Computed values

When the reaction RuO4 → RuO4(H)* (in which the surface's Si-H bond parts, with what it took from the surface in brackets) on β-Si₃N₄(0001) functionalized with Si-H (6.0 nm⁻²) and NH (6.0 nm⁻²) (1.50 nm² of surface per supercell) is calculated with r²SCAN+rVV10, the O-Si distance at the transition state (a bond that the reaction forms) is 3.26 Å, the O-H distance at the transition state (a bond that the reaction forms) is 1.40 Å, the Si-H distance at the transition state (a bond that the reaction breaks) is 1.63 Å and the lower bound on the transition state's imaginary frequency is 735 cm-1.
We ran r²SCAN+rVV10 on the reaction MoO2Cl2 → MoO2Cl2(Cl)* (in which the surface's Si-Cl bond parts, with what it took from the surface in brackets) on Si(100)-(2×1):Cl with one Cl per dimer atom (1.18 nm² of surface per supercell) and found that its O-Si distance at the transition state (a bond that the reaction forms) is 1.85 Å, its Si-Cl distance at the transition state (a bond that the reaction breaks) is 2.26 Å, its lower bound on the transition state's imaginary frequency is 31 cm-1 and its zero-point correction to the transition-state energy (relative to the separated reactants) is 0.01 eV.